α-quartz SiO$_2$(0001) with a geminal silanol density of 9.7 nm⁻², etch step (*O)2SiF2 + HCl(g) + NH3(g) → (*O)SiClF2 + *OH + NH3(g) (HCl breaking the Si-O back bond, with NH3 as the proton's relay), in-plane cell area of 1.44 nm² by r2SCAN+rVV10 (remark: the saddle covers only a later part of the step; so low a frequency is only rough) → lower bound on the transition state's imaginary frequency 59 cm-1